First-principles data

Crystal; Symmetry; Case; Theory; Defect formation energy at the valence band maximum (q = +1) [eV]
Ba3Sb2O; Pbam; interstitial H, in the growth that favours it most; r²SCAN+rVV10 with HSE06 band edges; -0.02
β-Ca2SiO4; -; interstitial calcium, at the allowed chemical potentials that minimize its formation energy; r²SCAN with HSE06 band edges; 1.18